{"compound": "hydroxylated m-ZrO2(-111) surface (4.5 bridging OH/nm²)", "system": "bis(acetylacetonato)dicarbonylruthenium adsorbed, 1.33 nm² supercell", "method": "r²SCAN+rVV10", "remark": "crowded by its periodic images; includes a rearrangement of the surface; the adsorbed molecule has a nearly broken bond", "change in the cell's dipole moment on adsorption (positive if its positive end points outward) [e Å]": 0.47, "zero-point energy correction to the adsorption energy [eV]": 0.05, "adsorption entropy from harmonic vibrational frequencies at 250 °C and 1 bar [J/(mol K)]": -260}
{"compound": "TiN(111), with a full layer of O in the places of the next N, and H on one O in three", "system": "bis(tert-butylimido)bis(dimethylamido)molybdenum adsorbed, 1.62 nm² cell, gas at 10 Pa", "method": "transition-state theory on r²SCAN+rVV10", "remark": "not checked against measurements", "log10 of the equilibrium fractional coverage by the intact molecule at 250 °C, ignoring reactions": -3.2}